Simulation summary

Crystal	Space group	System	Method	Remark	Result
MoP	P-6m2, no. 187	N bound to the P vacancy, N coordinated by 6 Mo	r2SCAN+rVV10 on rescaled r2SCAN geometries	not checked against measurements	binding energy of interstitial N to the vacancy (positive if they attract, without zero-point energy) 3.71 eV; binding energy of interstitial N to the vacancy (positive if they attract, with zero-point energy from r2SCAN) 3.79 eV
the gas-phase protolysis SnCl2 + HN(CH3)2 → Sn(N(CH3)2)Cl + HCl	-	-	r2SCAN-D4//ωB97X-D3(BJ)	-	reaction enthalpy at 298 K 68.9 kJ/mol